Calculated properties

* a-(SiO2)0.67(MgO)0.33: r2SCAN (remark: a learned potential made the glass) formation energy E_f -2.91 eV/atom
* a-(SiO2)0.742(Al2O3)0.258: r2SCAN (remark: a learned potential made the glass) formation energy E_f -2.962 eV/atom
* a-Ge32As20Se48: r2SCAN+D3 (remark: a learned potential made the glass) formation energy E_f -0.0885 eV/atom
* a-Si11.5As48Te19Se21.5: r2SCAN+D3 (remark: a learned potential made the glass) formation energy E_f -0.00150 eV/atom
* amorphous As45Si8Te47: r2SCAN+D3 (remark: a learned potential made the glass) formation energy E_f 0.0958 eV/atom
* amorphous Al61Si39 oxide: r2SCAN (remark: a learned potential made the glass) formation energy E_f -3.021 eV/atom
* amorphous Mg50Al28Si22 oxide: r2SCAN (remark: a learned potential made the glass) formation energy E_f -2.965 eV/atom
* amorphous As23Te50Se26.9: r2SCAN+D3 (remark: a learned potential made the glass) formation energy E_f 0.0644 eV/atom
* a-Ge21S79: r2SCAN+D3 (remark: a learned potential made the glass) formation energy E_f -0.144 eV/atom
* amorphous As50.5Se49.5: r2SCAN+D3 (remark: a learned potential made the glass) formation energy E_f -0.00384 eV/atom
* a-Ge11.5As24Sb10Te54.5: r2SCAN+D3 (remark: a learned potential made the glass) formation energy E_f 0.0653 eV/atom
* a-Ga11Si11.5As24Se53.5: r2SCAN+D3 (remark: a learned potential made the glass) formation energy E_f -0.274 eV/atom
* a-Ga9Ge10As21Te60: r2SCAN+D3 (remark: a learned potential made the glass) formation energy E_f 0.0113 eV/atom
* a-Si18Te28.7Se53.3: r2SCAN+D3 (remark: a learned potential made the glass) formation energy E_f -0.163 eV/atom
* a-Ga6As24S70: r2SCAN+D3 (remark: a learned potential made the glass) formation energy E_f -0.104 eV/atom